Simulation summary

| Crystal | Space group | Case | Functional | Remark | Result |
|---|---|---|---|---|---|
| Si(100)-(2×1), with one NH2 and one H on each dimer, and every NH2 on the same side of the row | - | gain peak (mostly the symmetric C-H stretch of CH3 bonded to C) in the infrared difference spectrum (after less before, reacting groups only, field normal to the surface, 20 cm-1 line width) of the step N-H* + Hf(NEtMe)4 → N-Hf(NEtMe)3* + HNEtMe, 1.2 nm² cell | r²SCAN+rVV10 | not checked against measurements; the product may have lower forms | IR intensity gained per cell (single-line equivalent at equal height) 27 km/mol |
| hafnium zirconium oxide (HfZrO4) | Pc | oxygen–zirconium divacancy, on the O site with 2 Hf + 1 Zr neighbours at a mean 2.11 Å, net spin 0 μB at charge +2 and 1 μB at charge +1, in a metastable form at charge +2 | HSE | a lower electronic state was found; one charge would lose its carrier to a band; the host also self-traps holes; such energies were too low in their lab check | vertical hole photoionization energy of the defect in charge state +2 1.68 eV |
| the gas-phase protolysis MoCl2F2 + HF → MoClF3 + HCl | - | - | transition-state theory with Eckart tunneling on PBE0-D3(BJ)//ωB97X-D3(BJ) | the same calculation in ωB97M-V missed its lab check on rates | log10(k_∞/cm³ molecule⁻¹ s⁻¹) at 100 °C -19.7; log10(k_∞/cm³ molecule⁻¹ s⁻¹) at 200 °C -18.3; log10(k_∞/cm³ molecule⁻¹ s⁻¹) at 300 °C -17.4; log10(k_∞/cm³ molecule⁻¹ s⁻¹) at 400 °C -16.7 |
| hexagonal vanadium aluminum carbide (V2AlC) | P6_3/mmc | O at a vacancy trap on the C sublattice | r²SCAN+rVV10 on rescaled r²SCAN geometries | not checked against measurements | log10 of the vacancy-to-host-atom ratio at which half of the oxygen is trapped at 100 °C -18.8; log10 of the vacancy-to-host-atom ratio at which half of the oxygen is trapped at 400 °C -10.7; log10 of the vacancy-to-host-atom ratio at which half of the oxygen is trapped at 800 °C -7.0 |
| the reaction Ru(PhEt)(chd)(g) + 37/2 O2(g) → Ru(s) + 14 CO2(g) + 9 H2O(g) | - | PhEt: ethylbenzene, chd: 1,3-cyclohexadiene | ωB97M(2) with measured sublimation enthalpies | the same calculation in ωB97M-V missed its lab check | reaction enthalpy at 298 K -79.76 eV |
| w-AlN | - | antisite nitrogen on the aluminum sublattice, charge +3, Cs symmetry, local vibrational mode: the 2nd highest of 2 | r²SCAN | - | KE(defect N)/KE(mode) 0.67; fraction of the mode's kinetic energy on one N atom 1.34 Å from the defect N atom 0.10; fraction of the mode's kinetic energy on an N atom 1.39 Å from the defect N (larger fraction of 2 such atoms) 0.07; mode KE fraction on an N neighbour at 1.39 Å from the defect N (lower value of 2 such neighbours) 0.06; angle between the c axis and the displacement of the defect N atom 90 ° |
| (0001) surface of GaN with an F : top-Ga ratio of 3 : 4 | - | ligand transfer F* + SiCl4 → Cl* + SiFCl3, which hands Cl to a top Ga atom (originally bonded to 3 N and 3 F), 1.40 nm² cell | HSE06-D3(BJ)//r²SCAN+rVV10 | not checked against measurements; other bonds change too; the polar slab has an unscreened field | energy of the separated products relative to the separated reactants -0.82 eV; energy of reaction from the isolated reactants to the adsorbed products, without desorption -1.80 eV; energy change on desorption of the gaseous product 0.98 eV |
| a-In-Hf-O (In:Hf = 5:1) containing an H_i defect | - | - | HISS | a learned potential made the glass; not checked against measurements; in r2SCAN it would probably ionise first at some sites | standard deviation of the minimum single-jump activation energy across sites (H hopping among metals, charge -1) 0.42 eV |
| Si4O5N2 film on the Si(001) substrate | - | Si atom (bonded to 3 Si at 2.37 to 2.45 Å; 3.2 Å from the defect's centre; 0.8 Å into the Si from the interface) at an O vacancy with added F (charge -1; 2.1 Å into the amorphous Si4O5N2 from the interface) in a stack | r²SCAN ΔSCF on HSE06 geometries | atoms' shifts narrowly missed their lab check; one small model of the interface; the frozen core made Si's shifts 12% too large in test molecules | E_B(Si 2p, with defect) − E_B(Si 2p, same atom without defect) -2.35 eV |
| SiMe3Cl adsorbed on α-cristobalite SiO2(101) with 4.9 OCH3 per nm² | - | coverage 0.61 per nm², intact | HSE06-D3//r²SCAN+rVV10 | not checked against measurements; distant slab atoms move, so it may depend on the cell's size | binding energy to the surface (negative if bound) -0.44 eV |
| reaction Ir(EtCp)(chd)* → Ir(cyclo[CH2CHCHCHCHCH])(EtCp)* + H* on Ir(111) precovered with 3.7 NH per nm² | - | 1.61 nm² cell, chd: 1,3-cyclohexadiene | harmonic transition-state theory on rev-vdW-DF2 | this method missed its lab check on clean surfaces' barriers; the layer has a lower arrangement that the search missed; the search may have missed a lower arrangement of the layer; any barrier to entering the layer is left out; may be too fast, as any rise to the separated fragments isn't counted | log10(s_r) at 300 °C, with s_r the reactive sticking coefficient without blocking by the layer -4.6 |
| amorphous InGaO_x (In/Ga = 2/1) | - | O atom (bonded to 2 In and 1 Ga; 3.87 Å from the defect) (the lower in coupling of 2 such) at interstitial H (charge +1; as a hydroxyl; nearest metals In at 2.5 Å, In at 2.6 Å, In at 2.7 Å, In at 2.7 Å and Ga at 3.2 Å) | r²SCAN | such values missed their lab check; a learned potential made the glass; the sign means little, as η is near 1 | oxygen-17 quadrupolar coupling C_Q 4.34 MHz; EFG asymmetry parameter η 0.99 |
| monoclinic HfO2 | P2_1/c | vanadium on the hafnium site, charge -2, spin 3/2, about C1 symmetry, nucleus: Hf with 7 O at 2.01 to 2.27 Å, 3.11 Å from the atom with the most spin | HSE | hardly checked against measurements for such a metal; the isotropic part lacks core polarization | ¹⁷⁷Hf Fermi contact hyperfine interaction 3.52 MHz; axial part (A∥ − A_iso)/2 of the ¹⁷⁷Hf hyperfine tensor 0.09 MHz |
| m-ZrO2 | - | niobium on the zirconium site neighboring yttrium on the zirconium site, charge -1, spin 1/2, about C1 symmetry, nucleus: Nb with 7 O at 2.01 to 2.28 Å, part of the defect and with the most spin | HSE | not checked against measurements; the sign means little, as η is near 1 | ⁹³Nb quadrupole coupling constant e²Qq/h -113 MHz; EFG asymmetry parameter η 0.99 |
| am-Ga2O3 | - | O atom (bonded to 3 Ga; 2.70 Å from the defect) at an O vacancy holding one H (charge -1; as H on metal; the missing O was bonded to 3 Ga; nearest metals Ga at 1.7 Å, Ga at 1.9 Å, Ga at 2.1 Å, Ga at 3.1 Å and Ga at 3.3 Å) | r²SCAN | not checked against measurements; a learned potential made the glass; metals trap two of the electrons; includes a lasting rearrangement of the glass; without the cell's charged background, about 0.2 eV higher per unit of positive charge; with the core hole its sign may differ | initial-state ΔBE(O 1s) vs. the O mean in the defect-free film 0.47 eV; initial-state O 1s core-level binding energy shift relative to the same atom in the defect-free structure 0.22 eV |
| the reaction Ta(CH3O)2(NH2)* + H* → Ta(CH3O)(NH2)* + CH3OH* on N-terminated ε-TaN(10-11) | - | - | rev-vdW-DF2 | this method puts whole depositions too far uphill | Δ_rE for separately adsorbed species 1.43 eV |
| hydroxylated (0001) surface of wurtzite ZnO with 5.6 bridging OH groups per nm² | - | C atom (bonded to O and Mo; one of 5 alike) of intact adsorbed Mo(CO)6, coverage 0.92 per nm² | r²SCAN ΔSCF on r²SCAN+rVV10 geometries | its lab check passed, but had no case like this; the slab has an unscreened polarization field; the slab's own field lowers the top's lines by roughly 0.2 eV against the substrate's; a bond of the surface opens | C 1s BE (vs. E_vac of the adsorbate-free surface, one-point calibration to experiment) 289.75 eV |
| tetragonal molybdenum silicide (MoSi2) | I4/mmm | indium hopping between interstitial positions | PBEsol on r²SCAN geometries | not checked against measurements; may not be converged with the cell's size; a lower, disordered structure isn't counted | dissolution energy of In at the rate-limiting saddle point (reference: bulk indium) 9.18 eV |
| β-Si3N4 | - | carbon on the silicon site neighboring carbon on the silicon site, net spin 0 μB at charge -2 and 1 μB at charge -3, in a metastable form at charge -2 | HISS | it has rearranged away from the named sites; one charge is never the lowest (negative U) | ΔQ (-2/-3) 3.80 amu^½ Å; ΔR_max between charge states -2 and -3 0.79 Å |
| hydroxyl-covered (0001) face of alpha-Al2O3 bearing 15.3 bridged OH groups per square nanometre | - | C atom (in C12H29N3Ta; bonded to N and 3 C) of the adsorbed product of the step O-H* + Ta(NtBu)(NEt2)3 → O-Ta(NtBu)(NEt2)2* + HNEt2, coverage 0.73 per nm² | PBEsol ΔSCF on r²SCAN+rVV10 geometries | its lab check passed, but had no case like this; the product may have lower forms | C 1s BE (vs. E_vac of the adsorbate-free surface, one-point calibration to experiment) 289.86 eV |
| reaction H2* → 2 H* on Si-terminated IrSi(011) (axes b < a < c) precovered with 15.3 Si per nm² | - | 1.57 nm² cell | harmonic transition-state theory on optB88-vdW//rev-vdW-DF2 | the same calculation in rev-vdW-DF2 missed its lab check on clean surfaces' barriers; the layer is metastable | log10 of the reaction probability per incident gas molecule at 300 °C -6.1 |
| c-BAs | - | cerium on the boron site | DD-RSH-CAM | - | nearest-neighbour distance d_NN of Ce (neighbour: As), charge 0 2.63 Å; off-center displacement of Ce (charge state 0) 0.94 Å |
| hydroxylated hexagonal La2O3(0001) (10.0 OH/nm²) | - | Al atom (in C3H7AlO; bonded to O, and to 3 O of the surface) of the adsorbed product of the step O-H* + O-AlMe(OiPr)* → (O)2Al(OiPr)* + CH4 (earlier: AlMe2(OiPr) monomer binds at O-H and loses Me as CH4), coverage 0.83 per nm² | PBEsol ΔSCF on r²SCAN+rVV10 geometries | not checked against measurements; one of several forms of this termination; the surface is metastable, as it has a lower form; the product may have lower forms; a little less sure, as it converged slowly | Al 2p3/2 core-level binding energy shift ΔE_B referenced to Al bonded to O and 2 C in the free Al(CH3)2(OiPr) molecule -2.91 eV |
| In2O3 in non-crystalline form | - | reaction In-O + NH3 → In-NH2 + H-O of one molecule with one In-O bond, mean over 3 typical bonds | r²SCAN+rVV10 | barely checked against measurements; a learned potential made the glass; probably about 0.2 eV too low, to judge by coupled cluster on molecules; the search is unsure in glasses with a metal; at some sites the attacked bond doesn't fully break; at some sites it includes a lasting rearrangement of the glass | energy of the transition state with respect to the separated reactants (free molecule and glass) 2.61 eV |